First-principles data

Task: estimate the BEEF-vdW result for monoclinic As1 C2 P3 V4 [#6] (remark: doubtful: the cell and its end members may not have kept one structure).
Answer: mixing enthalpy with respect to R-3m V<sub>2</sub>CAs<sub>2</sub> and R-3m V<sub>2</sub>CP<sub>2</sub> 32.90 meV per atom